Simulation summary

| crystal | symmetry | functional | Voigt–Reuss–Hill shear modulus [GPa] | E<sub>Hill</sub> [GPa] | elastic constant C<sub>11</sub> [GPa] | elastic constant C<sub>12</sub> [GPa] | elastic constant C<sub>13</sub> [GPa] | elastic constant C<sub>33</sub> [GPa] |
|---|---|---|---|---|---|---|---|---|
| rhombohedral C2GaV | R3m | PET-OMat-S (machine-learned potential) | 49.45 | 134.1 | 252.3 | 131.7 | 102.4 | 225.2 |
| trigonal MgZn<sub>2</sub>Se<sub>3</sub> | #156 | MACE-MPA-0 (machine-learned potential) | 22.12 | 58.18 | 88.95 | 37.63 | 30.69 | 96.23 |